DFT results

Within mBEEF, Mg2Ga [C2/m] (remark: doubtful: it includes the strain energy of another functional's geometry) is found to have an energy relative to the P-62c phase of 55.90 meV/atom.